Calculated properties

Compound, Method, Remark, Reaction energy (each species adsorbed separately) [eV]
decomposition of adsorbed Ti(NH₂)(HI) to adsorbed Ti(NH₂) and adsorbed HI on N/Ti-terminated TiN(100), RPBE//rev-vdW-DF2, this method puts whole depositions too far uphill, 0.67